Calculated properties

Ba$_{3}$Pd$_{2}$Sb$_{3}$ (space group Cmcm) by r²SCAN+rVV10 -> absorption cross section per unit volume of a small sphere in water from 400 to 700 nm 14 μm²/μm³, absorption cross section per unit volume of a small sphere in water from 700 to 1350 nm 11 μm²/μm³